When TaIrAl (space group P-62m, hexagonal) is calculated with PBEsol (remark: without LO-TO splitting), the top zone-centre optical mode is 348 cm^-1.
When Cu2ZnI4 (space group I-42m, tetragonal) is calculated with PBEsol (remark: without LO-TO splitting), the top zone-centre optical mode is 175 cm^-1.
We ran PET-OMAD-S+D3(BJ) (machine-learned potential) on In2Ga4Te5Se (space group Cm, monoclinic) (remark: without LO-TO splitting) and found that its top zone-centre optical mode is 276 cm^-1.
When IrCo2Ni (space group P-6m2, hexagonal) is calculated with PBEsol (remark: without LO-TO splitting), the top zone-centre optical mode is 298 cm^-1.
When MgRuGa2 (space group P21/c, monoclinic) is calculated with PET-OMat-S (machine-learned potential) (remark: without LO-TO splitting), the top zone-centre optical mode is 273 cm^-1.
When Au3In4Sn2 (space group I-4m2, tetragonal) is calculated with PET-OMat-S (machine-learned potential) (remark: without LO-TO splitting), the top zone-centre optical mode is 129 cm^-1.
We ran PBEsol on YZrGe (space group I4/mmm, tetragonal) (remark: without LO-TO splitting) and found that its top zone-centre optical mode is 211 cm^-1.
When Mg6Pd2Cu (space group P-3m1) is calculated with PBEsol (remark: without LO-TO splitting), the top zone-centre optical mode is 313 cm^-1.
We ran PET-MAD-S 1.6 (machine-learned potential) on SrPd2Al (space group Pmmn, orthorhombic) (remark: without LO-TO splitting) and found that its top zone-centre optical mode is 303 cm^-1.
We ran PBEsol on LaGa2Al4 (space group Cmmm, orthorhombic) (remark: without LO-TO splitting) and found that its top zone-centre optical mode is 297 cm^-1.
When BeZn4S5 (space group I-4m2, tetragonal) is calculated with PET-OMAD-S (machine-learned potential) (remark: without LO-TO splitting), the top zone-centre optical mode is 563 cm^-1.
When YMnVSi2 (space group I-4m2, tetragonal) is calculated with PET-OMat-S (machine-learned potential) (remark: without LO-TO splitting), the top zone-centre optical mode is 391 cm^-1.